Computed values

SrCaMg$_{2}$Sn$_{2}$ [P3m1], n-type carriers by r²SCAN + SOC (remark: The undoped crystal's own electrons and holes change the coefficient by 10 μV/K or more up to 10²⁰ per cm³ at 300 K, up to 10²⁰ at 600 K and up to 10²⁰ at 900 K, and the second set's often at heavier doping and lower temperature too. Those values hang on the overlap, and on giving electrons and holes the same relaxation time. r2SCAN can close a real gap. HSE06 gives these bands no gap) => Seebeck coefficient at 900 K (doping 1e+18 per cm³) -51 μV/K, Seebeck coefficient at 900 K (doping 1e+19 per cm³) -52 μV/K, Seebeck coefficient at 900 K (doping 1e+20 per cm³) -60 μV/K, Seebeck coefficient at 900 K (doping 1e+21 per cm³) -63 μV/K
rhombohedral Sb, T/K = 300 by r²SCAN+rVV10 => lattice thermal conductivity 6.1 W/(m K), isotopically pure lattice thermal conductivity 6.1 W/(m K), lattice thermal conductivity in 100 nm grains 4.5 W/(m K), lattice thermal diffusivity 4.6 mm²/s, isochoric heat capacity 1.32 MJ/(m³ K), heat capacity weighted anharmonic linewidth percent of frequency 1.1 [observed: thermal conductivity = 0.255 W/(cm K) (273 K)]